Simulation summary

Calculations on CdI2-type magnesium diiodide (P-3m1) (+1.6% equibiaxial strain in (0001)) with r2SCAN+rVV10 yield an energy relative to the unstrained cell of 3.172 meV/atom and a mean in-plane stress, positive in tension of 0.925 GPa. With SevenNet-0+D3(BJ) (machine-learned potential), we obtain for KNa4AgSb2 (R-3m) an elastic constant C44 of 2.72 GPa, a Poisson's ratio (Hill average) of 0.391, a longitudinal speed of sound in a polycrystal of 2.837 km/s, a transverse speed of sound in a polycrystal of 1.200 km/s and an elastic Debye temperature of 133.9 K. Calculations on YVCoCu (Amm2) (lattice parameters set to YVCoAu values) with DFT-PBE yield a mean distance to the nearest neighbour of 2.468 Å and a mean distance from the Cu site to its 11 nearest neighbours of 2.858 Å. With DFT-PBE, we obtain for SiGe (P3m1) (-1.5% strain applied along the [1-100] axis) an energy relative to the unstrained cell of 2.244 meV/atom and a uniaxial stress, positive in tension of -2.162 GPa. With DFT-PBE, we obtain for MnP-type NiSi (Pnma) a longest distance from Si to its first shell of neighbours of 2.677 Å. Calculations on Ba2SnZrO6 (P4/mmm) with DFT-PBE (remark: doubtful: it includes the strain energy of another functional's geometry) yield an energy of formation of -2.68 eV/atom. Calculations on LaLuAl2O6 (I-42m) with DFT-PBE yield a hole mass (harmonic mean over directions) of 1.108 m_e. Calculations on WMoSe3Te (P3m1) with PET-OMAD-S+D3(BJ) (machine-learned potential) yield a volume of 19.7 Å³/atom. With vdW-DF-C09, we obtain for Bh-ordered CoPt (pressure: 2 GPa) a net moment of 1.10 μB/atom. In the lab, CoPt (tetragonal, P4/mmm) at ambient pressure shows a saturation moment per atom of 1.18 μB (low temperature). With MEAM (force field), we obtain for MnFeNi2 (I-4m2) (-1.5% strain applied along the [100] axis) (remark: not the ground state) a volume of 11.6 Å³/atom. Calculations on Bi2FeAlO6 (P4/mmm) with DFT-PBE yield an energy of formation of -1.52 eV/atom. Calculations on an isolated sheet of Ge2SSe (ε_biax = +2% in plane) with optB88-vdW yield an ionization energy of 5.15 eV.